crystal	system	functional	remark	¹¹⁵In hyperfine tensor average (A<sub>xx</sub> + A<sub>yy</sub> + A<sub>zz</sub>)/3 [MHz]	smallest-magnitude principal value of the ¹¹⁵In hyperfine tensor [MHz]	¹¹⁵In A-tensor principal value (middle by absolute value) [MHz]	¹¹⁵In hyperfine coupling tensor principal component (largest in magnitude) [MHz]
amorphous phase of In-Ga-Zn-O with 2:1:1 cation stoichiometry	In atom (neighbours O at 2.10, 2.13, 2.17, 2.17 and 2.19 Å; nearest metal In at 3.16 Å; 2.13 Å from the defect) at an O vacancy (charge +1; the missing O was bonded to 3 In; nearest metals In at 1.8 Å, In at 2.1 Å, In at 2.3 Å, In at 3.1 Å and Ga at 3.3 Å)	LAK on r2SCAN geometries	not checked against measurements; a learned potential made the glass; it may ionize in a larger cell; the isotropic part lacks core polarization; this form is never the stable one in HSE06	617	588	590	672
a-In-Ga-O (cation ratio In:Ga = 2:1)	In atom (neighbours O at 2.11, 2.13, 2.13 and 2.19 Å; nearest metal In at 3.25 Å; 2.06 Å from the defect) with the most spin in its sphere at an O vacancy (charge +1; the missing O was bonded to 4 In; nearest metals In at 2.1 Å, In at 2.1 Å, In at 2.4 Å, In at 2.4 Å and Ga at 3.8 Å)	r2SCAN	not checked against measurements; a learned potential made the glass; it may ionize in a larger cell; this method's Ga and In couplings were 30 to 70% too small in two measured radicals; the isotropic part lacks core polarization	1773	1723	1727	1867
amorphous phase of In-Ga-Zn-O with 3:1:2 cation stoichiometry	In atom (neighbours O at 2.08, 2.09, 2.18, 2.39 and 2.53 Å; nearest metal Zn at 3.24 Å; 1.98 Å from the defect) with the most spin in its sphere at an O vacancy (charge +1; the missing O was bonded to 3 In; nearest metals In at 2.0 Å, In at 2.0 Å, In at 2.2 Å, Ga at 3.5 Å and Zn at 3.7 Å)	HSE06 on r2SCAN geometries	not checked against measurements; a learned potential made the glass; this method's Ga and In couplings were 30 to 70% too small in two measured radicals; the isotropic part lacks core polarization; this form is never the stable one in HSE06	1914	1856	1857	2029
amorphous InGaZnO4 of low density (5.53 g/cm³)	In atom (neighbours O at 2.07, 2.08, 2.14, 2.17, 2.28 and 2.35 Å; nearest metal Zn at 2.90 Å; 3.81 Å from the defect) at interstitial H (charge 0; as H on metal; nearest metals Zn at 1.8 Å, In at 2.2 Å, In at 3.0 Å, Zn at 3.1 Å and Zn at 3.3 Å)	HSE06 on r2SCAN geometries	a learned potential made the glass; the structure isn't a minimum in HSE06; this method's Ga and In couplings were 30 to 70% too small in two measured radicals; the isotropic part lacks core polarization; this form is never the stable one in HSE06	-56.1	-53.9	-57.0	-57.4
amorphous phase of In-Ga-Zn-O with 5:1:6 cation stoichiometry	In atom (neighbours O at 2.09, 2.09, 2.10, 2.14 and 2.34 Å; nearest metal Zn at 2.90 Å; 2.5 Å from the defect) at an O vacancy (charge +1; the missing O was bonded to 2 In and 2 Zn; nearest metals In at 2.0 Å, Zn at 2.0 Å, In at 2.5 Å, Zn at 2.7 Å and Zn at 3.1 Å)	r2SCAN	not checked against measurements; a learned potential made the glass; it may ionize in a larger cell; this method's Ga and In couplings were 30 to 70% too small in two measured radicals; the isotropic part lacks core polarization; this form is never the stable one in HSE06	457	444	446	481
amorphous In-Ga-Zn oxide (In:Ga:Zn = 2:1:2)	In atom (neighbours O at 2.06, 2.06, 2.20, 2.23 and 2.28 Å; nearest metal Zn at 2.98 Å; 7.25 Å from the defect) at an O vacancy holding one H (charge 0; as H on metal; the missing O was bonded to 2 In and 2 Zn; nearest metals Zn at 1.9 Å, In at 2.1 Å, In at 2.3 Å, Zn at 2.4 Å and Ga at 2.7 Å)	LAK on r2SCAN geometries	not checked against measurements; a learned potential made the glass; it may ionize in a larger cell; the isotropic part lacks core polarization; this form is never the stable one in HSE06	74.8	73.0	73.2	78.2
a-In-Ga-O (cation ratio In:Ga = 1:1)	In atom (neighbours O at 2.04, 2.06, 2.13, 2.18 and 2.27 Å; nearest metal Ga at 3.01 Å; 5.11 Å from the defect) at an O vacancy (charge +1; the missing O was bonded to 2 In and 1 Ga; nearest metals In at 2.0 Å, Ga at 3.1 Å, In at 3.1 Å, Ga at 3.2 Å and Ga at 3.2 Å)	r2SCAN	not checked against measurements; a learned potential made the glass; this method's Ga and In couplings were 30 to 70% too small in two measured radicals; the isotropic part lacks core polarization; this form is never the stable one in HSE06	137	134	135	143
amorphous phase of In-Ga-Zn-O with 1:3:2 cation stoichiometry	In atom (neighbours O at 2.05, 2.08, 2.14 and 2.28 Å; nearest metal Ga at 2.87 Å; 5.02 Å from the defect) at an O vacancy holding one H (charge 0; as H on metal; the missing O was bonded to 2 Ga and 1 Zn; nearest metals Ga at 1.9 Å, Zn at 1.9 Å, Ga at 2.5 Å, Ga at 3.2 Å and In at 3.4 Å)	r2SCAN	not checked against measurements; a learned potential made the glass; this method's Ga and In couplings were 30 to 70% too small in two measured radicals; the isotropic part lacks core polarization; this form is never the stable one in HSE06	2014	1960	1969	2114
amorphous phase of In-Ga-Zn-O with 2:1:3 cation stoichiometry	In atom (neighbours O at 2.08, 2.08, 2.12, 2.15 and 2.33 Å; nearest metal Ga at 3.00 Å; 4.99 Å from the defect) at an O vacancy (charge +1; the missing O was bonded to 1 In and 2 Zn; nearest metals Zn at 1.5 Å, In at 2.0 Å, Zn at 2.6 Å, Zn at 3.3 Å and Zn at 3.4 Å)	LAK on r2SCAN geometries	not checked against measurements; a learned potential made the glass; it may ionize in a larger cell; the isotropic part lacks core polarization; this form is never the stable one in HSE06	84.0	81.0	82.0	88.0
a-In-Zn-O (cation ratio In:Zn = 1:2)	In atom (neighbours O at 2.08, 2.12, 2.18 and 2.27 Å; nearest metal Zn at 2.93 Å; 2.02 Å from the defect) with the most spin in its sphere at an O vacancy (charge +1; the missing O was bonded to 1 In and 2 Zn; nearest metals Zn at 1.9 Å, In at 2.0 Å, Zn at 2.9 Å, Zn at 3.3 Å and Zn at 3.4 Å)	r2SCAN	not checked against measurements; a learned potential made the glass; it may ionize in a larger cell; this method's Ga and In couplings were 30 to 70% too small in two measured radicals; the isotropic part lacks core polarization; this form is never the stable one in HSE06	2479	2425	2430	2583
amorphous phase of In-Ga-Zn-O with 10:1:1 cation stoichiometry	In atom (neighbours O at 2.09, 2.15, 2.18, 2.25 and 2.57 Å; nearest metal In at 3.20 Å; 2.31 Å from the defect) at an O vacancy (charge +1; the missing O was bonded to 4 In; nearest metals In at 2.2 Å, In at 2.3 Å, In at 2.4 Å and In at 2.7 Å)	HSE06 on r2SCAN geometries	not checked against measurements; a learned potential made the glass; it may ionize in a larger cell; this method's Ga and In couplings were 30 to 70% too small in two measured radicals; the isotropic part lacks core polarization; this form is never the stable one in HSE06	612	600	601	637
amorphous phase of In-Ga-Zn-O with 4:1:1 cation stoichiometry	In atom (neighbours O at 2.10, 2.12, 2.14, 2.22, 2.26 and 2.28 Å; nearest metal Ga at 2.93 Å; 4.94 Å from the defect) at an O vacancy (charge +1; the missing O was bonded to 3 In and 1 Zn; nearest metals In at 2.0 Å, In at 2.3 Å, Zn at 2.4 Å, In at 2.4 Å and Zn at 3.2 Å)	HSE06 on r2SCAN geometries	not checked against measurements; a learned potential made the glass; it may ionize in a larger cell; this method's Ga and In couplings were 30 to 70% too small in two measured radicals; the isotropic part lacks core polarization; this form is never the stable one in HSE06	91.0	89.0	89.0	96.0
amorphous In-Ga-Zn oxide (In:Ga:Zn = 1:1:2)	In atom (neighbours O at 2.11, 2.14, 2.21, 2.24, 2.31 and 2.40 Å; nearest metal Zn at 2.90 Å; 3.91 Å from the defect) at an O vacancy (charge +1; the missing O was bonded to 2 In and 2 Zn; nearest metals Zn at 2.0 Å, In at 2.1 Å, In at 2.3 Å, Zn at 2.4 Å and In at 3.2 Å)	r2SCAN	not checked against measurements; a learned potential made the glass; this method's Ga and In couplings were 30 to 70% too small in two measured radicals; the isotropic part lacks core polarization; this form is never the stable one in HSE06	110	109	109	112
a-In-Ga-O (cation ratio In:Ga = 1:2)	In atom (neighbours O at 2.15, 2.15, 2.16, 2.20, 2.21 and 2.63 Å; nearest metal Ga at 3.13 Å; 4.08 Å from the defect) at an O vacancy holding one H (charge 0; as H on metal; the missing O was bonded to 2 In and 1 Ga; nearest metals Ga at 1.6 Å, In at 2.2 Å, In at 2.7 Å, Ga at 3.1 Å and Ga at 3.4 Å)	LAK on r2SCAN geometries	not checked against measurements; a learned potential made the glass; the isotropic part lacks core polarization; this form is never the stable one in HSE06	81.0	77.0	79.0	87.0
amorphous In-Ga-Zn oxide (In:Ga:Zn = 5:1:3)	In atom (neighbours O at 2.15, 2.15, 2.23, 2.24 and 2.32 Å; nearest metal Ga at 2.98 Å; 2.12 Å from the defect) with the most spin in its sphere at an O vacancy (charge +1; the missing O was bonded to 2 In and 2 Zn; nearest metals Zn at 1.7 Å, In at 2.1 Å, In at 2.2 Å, Zn at 2.9 Å and Zn at 3.4 Å)	LAK on r2SCAN geometries	not checked against measurements; a learned potential made the glass; the structure isn't a minimum in HSE06; it may ionize in a larger cell; the isotropic part lacks core polarization; this form is never the stable one in HSE06	1370	1319	1325	1466
amorphous In-Zn oxide (In:Zn = 2:1)	In atom (neighbours O at 2.09, 2.10, 2.12, 2.16 and 2.24 Å; nearest metal In at 3.06 Å; 2.15 Å from the defect) at an O vacancy (charge +1; the missing O was bonded to 3 In and 1 Zn; nearest metals In at 1.8 Å, In at 2.2 Å, Zn at 2.2 Å, In at 2.8 Å and In at 3.6 Å)	HSE06 on r2SCAN geometries	not checked against measurements; a learned potential made the glass; it may ionize in a larger cell; this method's Ga and In couplings were 30 to 70% too small in two measured radicals; the isotropic part lacks core polarization; this form is never the stable one in HSE06	376	352	354	422
a-In-Ga-O (cation ratio In:Ga = 1:5)	In atom (neighbours O at 2.10, 2.13, 2.14, 2.24 and 2.58 Å; nearest metal Ga at 3.12 Å; 3.55 Å from the defect) with the most spin in its sphere at an O vacancy holding one H (charge 0; as H on metal; the missing O was bonded to 3 Ga; nearest metals Ga at 1.7 Å, Ga at 1.8 Å, Ga at 2.2 Å, Ga at 3.4 Å and Ga at 3.5 Å)	r2SCAN	not checked against measurements; a learned potential made the glass; it may ionize in a larger cell; this method's Ga and In couplings were 30 to 70% too small in two measured radicals; the isotropic part lacks core polarization; this form is never the stable one in HSE06	3381	3328	3330	3486
a-In-Zn-O (cation ratio In:Zn = 1:5)	In atom (neighbours O at 2.08, 2.09, 2.13, 2.14 and 2.18 Å; nearest metal Zn at 2.85 Å; 5.18 Å from the defect) at an O vacancy holding one H (charge 0; as H on metal; the missing O was bonded to 2 In and 1 Zn; nearest metals In at 2.3 Å, Zn at 2.5 Å, Zn at 2.6 Å, In at 2.7 Å and In at 2.8 Å)	LAK on r2SCAN geometries	not checked against measurements; a learned potential made the glass; the structure isn't a minimum in HSE06; the isotropic part lacks core polarization; this form is never the stable one in HSE06	71.7	67.2	67.7	80.2
amorphous In-Ga-Zn oxide (In:Ga:Zn = 1:1:4)	In atom (neighbours O at 2.08, 2.14, 2.14, 2.15 and 2.21 Å; nearest metal Zn at 3.12 Å; 4.02 Å from the defect) at an O vacancy (charge +1; the missing O was bonded to 1 Ga and 3 Zn; nearest metals Ga at 1.7 Å, Zn at 1.7 Å, Zn at 2.2 Å, Zn at 2.6 Å and Zn at 2.9 Å)	r2SCAN	not checked against measurements; a learned potential made the glass; this method's Ga and In couplings were 30 to 70% too small in two measured radicals; the isotropic part lacks core polarization; this form is never the stable one in HSE06	-18.1	-17.7	-18.2	-18.5
a-In-Ga-O (cation ratio In:Ga = 3:1)	In atom (neighbours O at 2.05, 2.12, 2.13, 2.14 and 2.20 Å; nearest metal In at 3.12 Å; 2.82 Å from the defect) at an O vacancy (charge +1; the missing O was bonded to 3 In; nearest metals In at 2.1 Å, In at 2.3 Å, In at 2.4 Å, In at 2.8 Å and Ga at 3.7 Å)	r2SCAN	not checked against measurements; a learned potential made the glass; it may ionize in a larger cell; this method's Ga and In couplings were 30 to 70% too small in two measured radicals; the isotropic part lacks core polarization; this form is never the stable one in HSE06	168	165	166	173
a-In-Zn-O (cation ratio In:Zn = 1:1)	In atom (neighbours O at 2.08, 2.12, 2.15, 2.20 and 2.23 Å; H at 2.22 Å; nearest metal Zn at 2.93 Å; 2.22 Å from the defect) at interstitial H (charge 0; as H on metal; nearest metals Zn at 1.7 Å, In at 2.2 Å, Zn at 2.3 Å, In at 2.6 Å and Zn at 2.9 Å)	LAK on r2SCAN geometries	a learned potential made the glass; the structure isn't a minimum in HSE06; the isotropic part lacks core polarization; this form is never the stable one in HSE06	-142	-129	-149	-150
amorphous phase of In-Ga-Zn-O with 4:2:3 cation stoichiometry	In atom (neighbours O at 2.07, 2.09, 2.14, 2.24 and 2.28 Å; nearest metal In at 3.23 Å; 2.23 Å from the defect) at an O vacancy holding one H (charge 0; as H on metal; the missing O was bonded to 1 In, 1 Ga and 2 Zn; nearest metals In at 1.7 Å, In at 2.2 Å, In at 2.3 Å, Zn at 2.9 Å and Ga at 3.4 Å)	r2SCAN	not checked against measurements; a learned potential made the glass; this method's Ga and In couplings were 30 to 70% too small in two measured radicals; the isotropic part lacks core polarization; this form is never the stable one in HSE06	50.1	38.6	41.2	70.5
amorphous phase of In-Ga-Zn-O with 1:3:6 cation stoichiometry	In atom (neighbours O at 2.02, 2.03, 2.08 and 2.12 Å; nearest metal Zn at 3.11 Å; 2.03 Å from the defect) at an O vacancy (charge +1; the missing O was bonded to 1 In, 1 Ga and 2 Zn; nearest metals Ga at 1.8 Å, In at 2.0 Å, Zn at 2.1 Å, Zn at 2.1 Å and Zn at 3.5 Å)	LAK on r2SCAN geometries	not checked against measurements; a learned potential made the glass; the isotropic part lacks core polarization; this form is never the stable one in HSE06	211	191	193	248